First-principles data

CuPt-ordered GaAs0.5P0.5 [R3m, No. 160] / OFR2 / calculated smallest direct gap 1.209 eV; vs measured: GaAs0.5P0.5 (alloy, F-43m): smallest direct gap = 2.04 eV (polycrystal, 1e+17 carriers per cm³, 300 K, electroreflectance)
Zn4AsPN6 [Cm], +2% biaxial strain in the (010) plane / LDA / calculated smallest direct gap 2.221 eV